formula & symmetry & system & functional & remark & surface energy [J/m²] & observed \\
\hline
CrGe2 & Pnma & (001) surface, 8.2 Å film & HSE12 & doubtful: it includes the strain energy of another functional's geometry & 0.4 & - \\
ScAlGe(100) surface & Cmcm & 3.9-Å-thick slab & HSE06 hybrid DFT & doubtful: it includes the strain energy of another functional's geometry & 1.3 & - \\
YAu₈Al₂(110) surface & C2/m & 8.1-Å-thick slab & SG4 & doubtful: it includes the strain energy of another functional's geometry & 1.2 & - \\
InSb₂Se(010) surface & P1̄ & 7.0-Å-thick slab & DFT-LDA & doubtful: it includes the strain energy of another functional's geometry & 0.1 & - \\
Ta2Mo & C2/m & (100) surface, 4.0 Å film & DFT (PBEsol) & - & 3.2 & - \\
Pt3Pd2Zn4 & P-3m1 & (10-10) surface, 11.1 Å film & HSE06 hybrid DFT & doubtful: it includes the strain energy of another functional's geometry & 1.6 & - \\
CaPdCuZn(112̄0) surface & R3m & 4.3-Å-thick slab & PET-OMat-S (machine-learned potential) & - & 0.9 & - \\
In₃BAs₂Sb₂(010) surface & Cm & 8.4-Å-thick slab & r2SCAN+D4 & doubtful: it includes the strain energy of another functional's geometry & 0.5 & - \\
TiNb3C3 & R3m & (11-20) surface, 7.7 Å film & DFT (PBEsol) & - & 3.4 & - \\
Sc₃IrGa₅(101̄0) surface & P6̄2m & 22.8-Å-thick slab & DFT (PBEsol) & - & 1.7 & - \\
Al₂O₃(010) surface & P2₁/c & 18.0-Å-thick slab & HSE06 hybrid DFT & - & 1.2 & Al2O3 (phase not stated): mean surface energy = 0.905 J/m² (face) \\
CaNiSb₂(100) surface & P4/nmm & 4.3-Å-thick slab & mBEEF & doubtful: it includes the strain energy of another functional's geometry & 0.6 & - \\
Pt₅Cu(110) surface & C2/m & 5.3-Å-thick slab & MEAM (force field) & - & 2.0 & - \\
LaCoNiP₂(100) surface & I4̄m2 & 5.7-Å-thick slab & PET-OMat-S (machine-learned potential) & - & 1.2 & - \\
V₅RhPt₄(101) surface & P4/mmm & 10.6-Å-thick slab & AM05 & doubtful: it includes the strain energy of another functional's geometry & 3.1 & - \\
Ru₅Ni₃(112̄0) surface & P3m1 & 6.6-Å-thick slab & r2SCAN meta-GGA & - & 3.1 & - \\